formula, symmetry, method, result
La4SnCSb, Cmcm, r2SCAN meta-GGA, n(La 5d) per atom summed over filled states 1.9; n(La 4f) per atom summed over filled states 0.2; band center ε_4f − E_F of occupied La states -1.63 eV; n(Sn 5s) per atom summed over filled states 1.4; band center ε_5s − E_F of occupied Sn states -7.01 eV; n(Sn 5p) per atom summed over filled states 3.1
AgNb(PO₄)₂, C2/m, r2SCAN meta-GGA, n(Ag 4d) per atom summed over filled states 9.8; centroid of the occupied Ag 4d PDOS (E_VBM = 0) -1.16 eV; n(Nb 4d) per atom summed over filled states 2.5; centroid of the occupied Nb 4d PDOS (E_VBM = 0) -6.01 eV; n(P 3p) per atom summed over filled states 1.0; centroid of the occupied P 3p PDOS (E_VBM = 0) -6.35 eV
Nb₇B₄C₄, Immm, r2SCAN meta-GGA, n(Nb 4d) per atom summed over filled states 4.0; n(B 2p) per atom summed over filled states 2.4; n(C 2p) per atom summed over filled states 3.2; band center ε_2p − E_F of occupied C states -4.48 eV
BaIr₆In₁₂, R3̄m, r2SCAN meta-GGA, n(Ba 5p) per atom summed over filled states 5.9; band center ε_5p − E_F of occupied Ba states -14.36 eV; n(Ir 5d) per atom summed over filled states 8.2; band center ε_5d − E_F of occupied Ir states -2.22 eV; n(In 5s) per atom summed over filled states 1.1; band center ε_5s − E_F of occupied In states -5.79 eV